DFT results

With DFT (r2SCAN), we obtain for the polar Pca2₁ phase of ZrO₂ with 6.25 cat.% In and 6.25 cat.% Ta (stress-free, one quasi-random Zr28In2Ta2O64 cell, uniform polarization reversal through the tetragonal structure) (remark: the same calculation in r2SCAN+rVV10 missed its lab check; real films switch at far lower fields) a forward-switching intrinsic Ec, from the steepest gradient of the energy–polarization path of 8.8 MV/cm and an intrinsic Ec from the steepest slope of the path (backward) of 10.6 MV/cm.
With PBE0-D3(BJ) on r2SCAN+rVV10 geometries, we obtain for the reaction Ta-O + H2O → Ta-OH + H-O of one molecule with one Ta-O bond in non-crystalline Ta₂O₅ (at one 1.81 Å bond picked as typical, with the attacked Ta bonded to 5 O, and the leaving O to 2 Ta at an angle of 141° to the bond) (remark: not checked against measurements; a learned potential made the glass; other bonds change too; the search is unsure in glasses with a metal) an encounter complex energy relative to the infinitely separated molecule and glass of -0.17 eV.
Calculations on Al migration by the vacancy mechanism in W [Pm-3n] (on W's site, paired with a vacancy of W) with DFT (r2SCAN) yield a QTAIM (Bader) net atomic charge of Al at the saddle point of 1.84 e, a local magnetic moment on Al in the transition state of 0.0 μB, a relaxation volume ΔV_rel at the transition state of -7.7 Å³ and a minimum Al-W distance at the transition state of 2.54 Å.
With DFT (LDA), we obtain for Al-substituted wurtzite Ga₀.₇₅Sc₀.₂₅N (16.7% cation-site substitution) (stress-free, one quasi-random Ga28Sc12Al8N48 cell) (remark: the same calculation in r2SCAN+rVV10 missed its lab check) an electronic dielectric constant in the basal plane of 5.83 and an ε∞,∥ of 6.02.